Calculated properties

AlB2P3 [No. 156], ε_[0001] = -1.5%, uniaxial; PET-OMat-S (machine-learned potential); volume 14.4 Å³ per atom
Zr2Co2BiSb [P-4m2], 2 + 2 superlattice; GGA-PBEsol; volume 18.7 Å³ per atom